Computed values

formula  symmetry  case  theory  remark  result
TaNb₂MoW₁₂  Fmmm, No. 69  -  DFT (PBEsol)  -  DOS within ~0.4 eV of EF 0.433 states/eV per atom
Ni₃O₈  R-3, No. 148  -  DFT (PBEsol)  -  DOS within ~0.4 eV of EF 0.479 states/eV per atom; electron spin polarization in an energy window around EF 16.16 %; maximum local spin moment 0.902 μB
Mg₂HgBN₃  I4/mmm, No. 139  -  vdW-DF2  -  DOS within ~0.4 eV of EF 0.185 states/eV per atom
RbLiAgF6  P-31c  -  mBEEF  doubtful: the average over energy may be far from the value at the Fermi level itself, and can even change the other way  DOS within ~0.4 eV of EF 0.606 states/eV per atom
NbSe₂  P6₃/mmc, No. 194  +3% strain along [1-100], no Poisson relaxation  r²SCAN+D3(BJ)  -  DOS within ~0.4 eV of EF 0.618 states/eV per atom; elastic strain energy 7.903 meV per atom; uniaxial stress (tension positive) 4.065 GPa
Pd₅PtSn₈  P2/m, No. 10  -  OFR2  -  DOS within ~0.4 eV of EF 0.361 states/eV per atom
VHf₃S₄Te₄  P3m1, No. 156  -  PBEsol+SOC  -  DOS within ~0.4 eV of EF 0.423 states/eV per atom; maximum local spin moment 1.290 μB; maximum absolute local orbital moment 0.030 μB
Zr₂CrMnCo₂  Cmcm, No. 63  (100) biaxial strain, ε = -3%  HSE06 hybrid DFT  doubtful: it relaxed to a cell whose proportions differ from the given one's by over 8%  DOS within ~0.4 eV of EF 0.542 states/eV per atom; electron spin polarization in an energy window around EF -12.46 %; maximum local spin moment 3.791 μB; elastic strain energy 23.37 meV per atom; avg. in-plane stress (+ = tension) -7.038 GPa